Calculated properties

With r²SCAN, we obtain for Fe$_{6}$NiPt [Cmmm, No. 65] a unscreened plasma energy of free electrons of 5.91 eV, a least unscreened plasma energy over polarisations of 5.71 eV, a lowest plasmon of 13.79 eV, a plasmonic quality −ε1/ε2 at 633 nm of 0.39, a sunlight absorbed by an opaque piece of 34 % and a daylight through a 10 nm film of 26 %.
With r²SCAN, we obtain for Pt$_{3}$Si [C2/m, No. 12] a unscreened plasma energy of free electrons of 2.38 eV, a least unscreened plasma energy over polarisations of 2.03 eV, a lowest plasmon of 18.81 eV, a sunlight absorbed by an opaque piece of 43 %, a daylight through a 10 nm film of 18 % and a width of hyperbolic range of 0.00 eV.
Calculations on AlTa$_{3}$N$_{4}$ [Pm-3m, No. 221] with r²SCAN yield a unscreened plasma energy of free electrons of 8.96 eV, a lowest plasmon of 16.00 eV, a plasmonic quality −ε1/ε2 at 633 nm of 5.1, a sunlight absorbed by an opaque piece of 10 %, a daylight through a 10 nm film of 37 % and a mean interband ε2 from 800 to 2500 nm of 36.
Calculations on fluorite protactinium dioxide with r²SCAN yield a unscreened plasma energy of free electrons of 3.15 eV, a lowest plasmon of 2.02 eV, a width of clear window above plasmon of 0.00 eV, a plasmonic quality −ε1/ε2 at 633 nm of 0.46, a sunlight absorbed by an opaque piece of 54 % and a daylight through a 10 nm film of 84 %.
Calculations on Sr$_{3}$Ag$_{4}$In$_{4}$ [Immm, No. 71] with r²SCAN yield a unscreened plasma energy of free electrons of 4.58 eV, a least unscreened plasma energy over polarisations of 3.55 eV, a lowest plasmon of 10.12 eV, a plasmonic quality −ε1/ε2 at 633 nm of 1.7, a sunlight absorbed by an opaque piece of 28 % and a daylight through a 10 nm film of 49 %.
With r²SCAN, we obtain for Ni$_{4}$PdPt$_{4}$ [I4/mmm, No. 139] a unscreened plasma energy of free electrons of 5.93 eV, a least unscreened plasma energy over polarisations of 5.80 eV, a plasmonic quality −ε1/ε2 at 633 nm of 0.75, a sunlight absorbed by an opaque piece of 26 %, a daylight through a 10 nm film of 19 % and a width of hyperbolic range of 0.00 eV.
Calculations on Ba2NiSi3 [Fmmm] with r²SCAN yield a unscreened plasma energy of free electrons of 2.69 eV, a least unscreened plasma energy over polarisations of 1.33 eV, a lowest plasmon of 11.34 eV, a sunlight absorbed by an opaque piece of 56 %, a daylight through a 10 nm film of 47 % and a width of hyperbolic range of 0.00 eV.
Calculations on Y2Rh2O7 [Fd-3m] with r²SCAN yield a unscreened plasma energy of free electrons of 1.51 eV, a lowest plasmon of 12.67 eV, a sunlight absorbed by an opaque piece of 76 %, a daylight through a 10 nm film of 85 % and a mean interband ε2 from 800 to 2500 nm of 5.0.
With r²SCAN, we obtain for Li$_{3}$Ni$_{3}$Sn$_{2}$ [R3m, No. 160] a unscreened plasma energy of free electrons of 4.58 eV, a least unscreened plasma energy over polarisations of 3.37 eV, a lowest plasmon of 14.09 eV, a plasmonic quality −ε1/ε2 at 633 nm of 0.66, a sunlight absorbed by an opaque piece of 37 % and a daylight through a 10 nm film of 45 %.
Calculations on LaNiIrSn2 [P4/nmm] with r²SCAN yield a unscreened plasma energy of free electrons of 3.72 eV, a least unscreened plasma energy over polarisations of 2.90 eV, a lowest plasmon of 14.01 eV, a sunlight absorbed by an opaque piece of 47 %, a daylight through a 10 nm film of 27 % and a width of hyperbolic range of 0.00 eV.
With r²SCAN, we obtain for RhPtCuGa [F-43m] a unscreened plasma energy of free electrons of 5.34 eV, a lowest plasmon of 18.67 eV, a sunlight absorbed by an opaque piece of 42 %, a daylight through a 10 nm film of 24 % and a mean interband ε2 from 800 to 2500 nm of 23.
Calculations on TeSe [I4/mmm, No. 139] with r2SCAN+rVV10 yield a unscreened plasma energy of free electrons of 9.01 eV, a least unscreened plasma energy over polarisations of 1.63 eV, a lowest plasmon of 6.15 eV, a plasmonic quality −ε1/ε2 at 633 nm of 2.2, a sunlight absorbed by an opaque piece of 12 % and a daylight through a 10 nm film of 18 %.